DFT results

compound	space group	system	expt.	method	remark	calculated band-gap energy [eV]
TiPtS3Se	P3m1	under biaxial strain of -1.6% in the (0001) plane	-	SCAN	doubtful: the gap is so narrow that the bands may be crossed or inverted	0.12
Sb4S5Te	C2/m	-	-	HSE03	-	0.00
Ga4BAs3Sb2	R3m	-	-	GGA-PBEsol	-	0.00
MgZnIn4O8	F-43m	under uniaxial strain of -2.25% in the [111] direction, other dimensions fixed	-	vdW-DF-cx	-	1.71
D019 WCo3	P63/mmc	+1.5% biaxial strain in the (10-10) plane	-	BEEF-vdW	-	0.00
ScHBrI	R3m	-	-	DFT-LDA	-	2.06
CdHgS2	P3m1	-1.2% biaxial strain in the (0001) plane	-	HSE06@PBE	-	1.14
TaPt2S2Se4	P3m1	-	-	optB88-vdW	-	0.00
NbPd3	Fmmm	-	-	rev-vdW-DF2	-	0.00
cooperite (PtS)	-	[110], [001] shear strain component = +2.25%	unstrained PtS (tetragonal, B17, P42/mmc): optical gap 0.8 eV (polycrystal)	LAK	-	0.91
Ir2RhAl3	Cmmm	ε_biax = +2% in the (001) plane, all other strains zero	-	HSE	-	0.00
PtZnF6	R-3	-	-	revM11	-	10.48